{"compound": "an isolated pair of neutral Xe and La atoms", "system": "lowest electronic state found, spin-unrestricted", "method": "scalar-relativistic r²SCAN", "net number of unpaired electrons at 0.9 Å": 3, "net number of unpaired electrons at 1 Å": 1, "net number of unpaired electrons at 1.1 Å": 1, "net number of unpaired electrons at 1.2 Å": 1, "net number of unpaired electrons at 1.4 Å": 5, "net number of unpaired electrons at 1.5 Å": 5}
{"compound": "isolated neutral In–Bi diatomic system", "system": "most stable electronic state found within the spin-unrestricted approach", "method": "scalar-relativistic ωB97M-V", "remark": "unlike r2SCAN's", "net number of unpaired electrons at 0.45 Å": 2, "net number of unpaired electrons at 0.5 Å": 2}